Simulation summary

r2SCAN run on orthorhombic SrCoZn in No. 74 finished: formation energy per atom = 0.16 eV per atom
r2SCAN+rVV10 run on monoclinic Pu2I2Cl3 in No. 12 finished: volume per atom = 27.9 A^3/atom
r2SCAN+rVV10 shifted to the HSE06 gap run on orthorhombic Cs4OF2 in No. 55 finished: static refractive index n(0) = 1.73, clamped-ion dielectric permittivity ε(∞) = 2.99, n at 589 nm = 1.77, birefringence Δn at long wavelengths = 0.015, Δn(589 nm) = 0.016, Abbe number = 20
r2SCAN+U run on trigonal Ba3YFe2O9 in No. 164 finished: electric field gradient V_zz at Y = -1.65 ×10²¹ V/m², Y quadrupolar asymmetry parameter η_Q = 0.00, electric field gradient V_zz at Fe = 0.80 ×10²¹ V/m², Fe quadrupolar asymmetry parameter η_Q = 0.00
r2SCAN run on monoclinic TaVS in No. 14 finished: N(E_F) including spin-orbit coupling = 0.51 per eV per atom, cohesive energy including spin-orbit coupling = 5.70 eV per atom
r2SCAN run on cubic TaVMn4 in No. 216 finished: unscreened Drude ħω_p = 1.77 eV, lowest bulk plasmon energy = 9.85 eV, percentage of solar radiation absorbed by an opaque slab = 38 %, VLT (10 nm film) = 15 %, average imaginary part of the interband relative permittivity (800–2500 nm) = 58
r2SCAN+rVV10 run on orthorhombic SrY3Se4 in No. 65 finished: electric field gradient V_zz at Sr = 0.54 ×10²¹ V/m², Sr quadrupolar asymmetry parameter η_Q = 0.52, Sr quadrupolar coupling constant C_Q (absolute value) = 3.99 MHz, highest nuclear quadrupole resonance frequency of strontium = 0.650 MHz
r2SCAN run on orthorhombic AlH3 in No. 63 finished: number of electrons in occupied 3p states per Al atom = 1.6, band center ε_3p − E_VBM of occupied Al states = -3.41 eV, number of electrons in occupied 1s states per H atom = 1.2, band center ε_1s − E_VBM of occupied H states = -2.99 eV